{"compound": "rhombohedral Zr₃Ti₃Ir₂", "space_group": "R32", "method": "hybrid DFT (HSE06)", "average DOS within approximately ±0.2 eV of the Fermi level [states/eV per atom]": 0.780}
{"compound": "triclinic C₁₄H₈AuP₆O₂", "space_group": "P1̄", "system": "at 3 GPa", "method": "HSE06+D3(BJ)", "average DOS within approximately ±0.4 eV of the Fermi level [states/eV per atom]": 0.065}